{"formula": "triclinic Ca2MnN3(001) slab", "sg": "P-1, No. 2", "case": "17.3 Å thick film", "xc": "BEEF-vdW", "N(E) within ~0.2 eV of EF [states/eV per atom]": 0.344, "spin polarization near the Fermi level [%]": 66.18, "largest atomic spin magnetic moment [μB]": 0.904}
{"formula": "hexagonal ordered GaTe0.25Se0.75", "sg": "P63mc, No. 186", "xc": "DFT (LDA)", "remark": "doubtful: it includes the strain energy of another functional's geometry", "enthalpy of formation [eV/atom]": -0.5}
{"formula": "monoclinic ordered Ta0.5Nb0.5W0.5Mo1.5(100) slab", "sg": "P21/m, No. 11", "case": "13.5 Å thick film", "xc": "DFT-r2SCAN", "E_vac − EF [eV]": 4.6}
{"formula": "orthorhombic VNiGe", "sg": "Pnma, No. 62", "xc": "OFR2", "N(E) within ~0.4 eV of EF [states/eV per atom]": 0.783}
{"formula": "tetragonal InPO4(100) slab", "sg": "I-4, No. 82", "case": "7.8 Å thick film", "xc": "DFT-r2SCAN", "calculated lowest direct bandgap [eV]": 4.079}
{"formula": "tetragonal Nb4Pt5", "sg": "I4/mmm, No. 139", "xc": "DFT-PBEsol", "V/N [Å3/atom]": 16}
{"formula": "Ta6Mo5Co", "sg": "Immm", "case": "(001) surface, 6.7 Å film", "xc": "MACE-MPA-0 (machine-learned potential)", "γ_surf [J/m^2]": 2.8}
{"formula": "Mg2HgZnS4", "sg": "I-42m", "case": "(100) surface, 11.3 Å film", "xc": "DFT-PBEsol", "E_vac − E_VBM [eV]": 5.9}
{"formula": "BaRa3F8", "sg": "Pm-3m", "xc": "DFT-PBEsol", "V/N [Å3/atom]": 21}
{"formula": "orthorhombic Sr2MgAg3Bi4", "sg": "C222, No. 21", "case": "Hf_Sr defect, 1/6 substitution", "xc": "DFT-PBEsol", "N(E) within ~0.4 eV of EF [states/eV per atom]": 0.257}
{"formula": "rhombohedral ScZn2SbO6", "sg": "R3, No. 146", "case": "neutral O_i defect, pure-element reservoirs, 40-atom supercell", "xc": "DFT-r2SCAN", "formation enthalpy [eV]": 1.9}
{"formula": "Y5Ag", "sg": "P4/mmm", "case": "(110) surface, 5.0 Å film", "xc": "DFT-PBEsol", "N(E) within ~0.2 eV of EF [states/eV per atom]": 2.150}
{"formula": "orthorhombic Ba2CdAsBi", "sg": "Cmc21, No. 36", "case": "Si_As defect, 1/6 substitution", "xc": "DFT-r2SCAN", "substitution energy E_sub [eV]": 2.4}
{"formula": "rhombohedral IrRh2In4(10-11) slab", "sg": "R-3m, No. 166", "case": "3.8 Å thick film", "xc": "optB88-vdW", "remark": "doubtful: it includes the strain energy of another functional's geometry", "γ_surf [J/m^2]": 1.3}
{"formula": "ZrTiI4", "case": "neutral Zr vacancy in a sheet, 36-atom cell", "xc": "DFT-PBEsol", "E_vac − E_VBM [eV]": 4.2}
{"formula": "tetragonal PdNi4Cu4(110) slab", "sg": "I4/mmm, No. 139", "case": "10.7 Å thick film", "xc": "HISS", "calculated electronic band gap [eV]": 0.0}